DFT results

Formula; System; Functional; Remark; Result
Al(NMe2)3 adsorbed on amorphous HfO2 with 6.7 OH per nm²; coverage 0.84 per nm², intact; RPBE-D3//r²SCAN+rVV10; "not checked against measurements; one small patch, and a learned potential made the glass; counts from the monomer, though the vapour can be largely dimers; at best metastable, as a reacted form is lower in r2SCAN+rVV10"; adsorption energy (negative if bound) -2.12 eV
atomic Cl adsorbed on Al-terminated θ-CuAl2(001) precovered with 6.8 CH3 per nm²; A = 1.46 nm²; optB88-vdW//rev-vdW-DF2; "the same calculation in rev-vdW-DF2 missed its lab check on clean surfaces; the surface itself rearranges"; "adsorption energy (negative if bound) -3.52 eV; change in adsorption energy from the clean surface (positive if weaker) 0.42 eV"
Ta(NtBu)(NEt2)3 adsorbed on bare Mo(110); adsorbed as the whole molecule, 0.65 per square nanometre; r²SCAN+rVV10; this method missed its lab check; adsorption energy (negative if bound) -3.55 eV
Zr(NEtMe)4 adsorbed on fluorinated wurtzite ZnO(10-10), with 11.9 F per nm²; adsorbed as the whole molecule, 0.50 per square nanometre; ωB97M-V//r²SCAN+rVV10; "not checked against measurements; the surface is metastable, as it has a lower form; a bond of the surface opens"; adsorption energy (negative if bound) -2.99 eV